Calculated properties

We ran r²SCAN+rVV10 on RbNaGa2Cl8 in No. 148 and found that its electron eff. mass (ab plane) is 0.55 m_0 and its conduction-band effective mass along c is 0.67 m_0. When RbUO3Br in No. 11 is calculated with r²SCAN, the me* along b is 7.5 m_0. When C2H8NO5P in No. 14 is calculated with r²SCAN+rVV10, the me* along b is 5.2 m_0, the electron effective mass me* at 22° to [101] is 6.8 m_0 and the electron effective mass me* at 9° to [10−1] is 14 m_0. When C11H15N3OS in No. 2 is calculated with r²SCAN+rVV10, the electron effective mass along a direction 5° from [100] is 1.6 m_0, the me* at 3° from c is 6.0 m_0 and the conduction-band effective mass 2° off the ac-plane normal is 30 m_0. When AgCuSe in No. 8 is calculated with r²SCAN+rVV10, the me* along b is 0.22 m_0, the electron effective mass along a direction 11° from [100] is 0.28 m_0 and the electron mass 11° off the ab-plane normal is 0.88 m_0. When C9H24Al2N2 in P2/c is calculated with r²SCAN+rVV10, the me* along b is 0.70 m_0, the electron effective mass along a direction 15° from [100] is 0.71 m_0 and the electron mass 15° off the ab-plane normal is 0.99 m_0. We ran r²SCAN+rVV10 on Rb2MnSiTe4 in No. 121 and found that its electron eff. mass (ab plane) is 0.47 m_0 and its conduction-band effective mass along c is 0.51 m_0. When MgGa2Se2S2 in No. 166 is calculated with r²SCAN+rVV10, the electron eff. mass (ab plane) is 0.15 m_0 and the conduction-band effective mass along c is 0.33 m_0. When Na2Tl2P2S6 in No. 12 is calculated with r²SCAN+rVV10, the electron mass 7° off the ab-plane normal is 0.35 m_0, the me* along b is 0.43 m_0 and the electron effective mass along a direction 7° from [100] is 1.5 m_0. When Gd2NpN4 in No. 55 is calculated with r²SCAN, the conduction-band effective mass along c is 0.87 m_0, the me* along a is 0.95 m_0 and the me* along b is 8.9 m_0. We ran r²SCAN on Cu3F8 in No. 14 and found that its electron mass 19° off the ab-plane normal is 3.6 m_0, its me* along b is 5.6 m_0 and its electron effective mass along a direction 19° from [100] is 19 m_0. We ran r²SCAN on B-type AlP3O9 and found that its electron mass 29° off the ab-plane normal is 0.55 m_0, its me* along b is 0.58 m_0 and its electron effective mass along a direction 29° from [100] is 0.60 m_0.